{"compound": "MoOI2/Mo(110) adsorption system", "method": "optB88-vdW//rev-vdW-DF2", "remark": "the same calculation in rev-vdW-DF2 missed its lab check on binding energies; some starts fell apart, so it may be short-lived", "harmonic Gibbs free energy of adsorption at 10 Pa and 200 °C [eV]": -4.58, "harmonic Gibbs free energy of adsorption at 10 Pa and 300 °C [eV]": -4.27, "harmonic Gibbs free energy of adsorption at 10 Pa and 400 °C [eV]": -3.97}